r²SCAN gives interfacial Cr in the Cu(111)/Ti-TiN(111) coincidence interface (Ti-terminated TiN) (ground-state solute site, one solute per 0.66 nm² of interface, lattice-matched at 4:3 surface cells with a 30° twist, TiN strained by -2.4% and -2.4%) (remark: an idealized interface, with no sites tried inside the TiN) a solute-to-nearest-Cu distance for the Cr solute of 2.47 Å, a solute-to-nearest-Ti distance for the Cr solute of 2.48 Å, a net atomic charge of the Cr solute (Bader) of 0.41 e, a m_Hirshfeld of the Cr solute of 3.20 μB and a V_Vor(Cr solute) of 12.9 Å³.